Computed values

Crystal  System  Theory  Remark  Result
amorphous phase of In-Ga-Zn-O with 10:1:1 cation stoichiometry  O atom (bonded to 4 In; 3.00 Å from the defect) at an O vacancy holding one H (charge +1; as H on metal; the missing O was bonded to 3 In; nearest metals In at 2.0 Å, In at 2.3 Å, In at 2.4 Å, In at 3.1 Å and In at 3.6 Å)  LAK on r²SCAN geometries  such values missed their lab check; a learned potential made the glass  NQCC C_Q for ¹⁷O 3.30 MHz
polar orthorhombic Hf0.5Zr0.5O2 (space group Pca2_1) with 6.25% of the cations replaced by Ga and 6.25% by Ta  stress-free, one quasi-random Hf14Zr14Ga2Ta2O64 cell, uniform polarization reversal through the tetragonal structure  r²SCAN+rVV10  -  mean anion displacement relative to the cations 0.526 Å; effective charge of an anion over its travel -1.96 e